Calculated properties

Formula, Space group, System, Functional, Remark, Result
Al2B3N5, #160, -2.25% biaxial strain in the (0001) plane, DFT (r2SCAN), -, energy relative to the unstrained structure 17.31 meV/atom; average in-plane stress (tensile positive) -16.80 GPa
AgAlSiS4, I-4, +0.5% biaxial strain in the (001) plane, DFT (r2SCAN), -, energy relative to the unstrained structure 0.129 meV/atom; average in-plane stress (tensile positive) 0.183 GPa
Ti4N3, #65, -0.75% uniaxial strain along [010], GFN1-xTB (tight binding), -, energy relative to the unstrained structure 0.456 meV/atom; uniaxial stress (tension positive) -1.000 GPa
Pb3S2Se, #15, -1.6% biaxial strain in the (001) plane, DFT (r2SCAN), -, energy relative to the unstrained structure 3.620 meV/atom; average in-plane stress (tensile positive) -1.334 GPa
Mg2HfTiO6, #146, +0.75% uniaxial strain along [0001], DFT-PBEsol, -, energy relative to the unstrained structure 0.422 meV/atom; uniaxial stress (tension positive) 1.684 GPa
Mg2CdZnTe4, #8, "+1.5% uniaxial strain along [010], other dimensions held", DFT-PBEsol, -, energy relative to the unstrained structure 1.324 meV/atom; uniaxial stress (tension positive) 0.871 GPa
SnSi2, #141, -0.75% biaxial strain in the (001) plane, GFN1-xTB (tight binding), -, energy relative to the unstrained structure 0.863 meV/atom; average in-plane stress (tensile positive) -0.745 GPa
ordered Ge0.25Sn0.625Si0.125, #35, "+3% biaxial strain in the (001) plane, other dimensions held", GFN1-xTB (tight binding), doubtful: it relaxed to a cell whose proportions differ from the given one's by over 8%, energy relative to the unstrained structure 19.83 meV/atom; average in-plane stress (tensile positive) 3.226 GPa
Li2HgSiSe2Te2, #42, +2.4% shear strain between [010] and [100], DFT (r2SCAN), -, energy relative to the unstrained structure 0.443 meV/atom; shear stress 0.218 GPa
In2AlAsSb2, #156, +1% biaxial strain in the (0001) plane, r2SCAN+SOC, -, energy relative to the unstrained structure 1.993 meV/atom; average in-plane stress (tensile positive) 1.021 GPa
Sc3As2S, #164, +1.2% biaxial strain in the (0001) plane, PET-OMAD-S (machine-learned potential), -, energy relative to the unstrained structure 2.441 meV/atom; average in-plane stress (tensile positive) 1.723 GPa
SC16 gallium monoarsenide, -, +1% uniaxial strain along [001], Tersoff (force field), -, energy relative to the unstrained structure 0.709 meV/atom; uniaxial stress (tension positive) 1.110 GPa
c-boron monoarsenide, -, "+2% biaxial strain in the (110) plane, other dimensions held", DFT-PBEsol, -, energy relative to the unstrained structure 12.01 meV/atom; average in-plane stress (tensile positive) 6.828 GPa
tetragonal SrTiO3, I4/mcm, +2.4% shear strain between [110] and [001], rigid-ion Morse (force field), doubtful, energy relative to the unstrained structure 2.737 meV/atom; shear stress 3.026 GPa
germanium ditelluride (GeTe2), #60, +2.25% shear strain between [100] and [001], hybrid DFT (HSE06), -, energy relative to the unstrained structure 1.165 meV/atom; shear stress 0.545 GPa
FeSi-type cobalt monosilicide, -, +1.5% uniaxial strain along [111], DFT (r2SCAN), -, energy relative to the unstrained structure 2.432 meV/atom; uniaxial stress (tension positive) 4.862 GPa
perovskite lanthanum indium oxide, -, -2.25% uniaxial strain along [100], PET-MAD-S 1.6 (machine-learned potential), -, energy relative to the unstrained structure 3.398 meV/atom; uniaxial stress (tension positive) -3.376 GPa
B5N2P2As, I-4m2, "-3% uniaxial strain along [001], other dimensions held", DFT-PBEsol, -, energy relative to the unstrained structure 12.03 meV/atom; uniaxial stress (tension positive) -13.37 GPa
Hf2ZrN, #65, +1.2% uniaxial strain along [010], MACE-MPA-0 (machine-learned potential), -, energy relative to the unstrained structure 1.442 meV/atom; uniaxial stress (tension positive) 2.184 GPa
elemental tantalum (Ta), #229, +4.5% shear strain between [110] and [001], EAM (force field), -, energy relative to the unstrained structure 10.10 meV/atom; shear stress 4.043 GPa
Ga2AlN3, #119, +0.8% uniaxial strain along [110], PET-OMAD-S (machine-learned potential), -, energy relative to the unstrained structure 0.401 meV/atom; uniaxial stress (tension positive) 1.421 GPa
Sr2Bi2O7, #74, "+1% biaxial strain in the (010) plane, other dimensions held", MACE-MPA-0 (machine-learned potential), -, energy relative to the unstrained structure 2.047 meV/atom; average in-plane stress (tensile positive) 2.024 GPa
barium nickel trioxide (BaNiO3), #186, -1% biaxial strain in the (0001) plane, DFT (r2SCAN), doubtful, energy relative to the unstrained structure 1.930 meV/atom; average in-plane stress (tensile positive) -2.390 GPa
ZnGa4P4S, #160, +0.5% biaxial strain in the (11-20) plane, DFT-PBEsol, -, energy relative to the unstrained structure 0.549 meV/atom; average in-plane stress (tensile positive) 0.876 GPa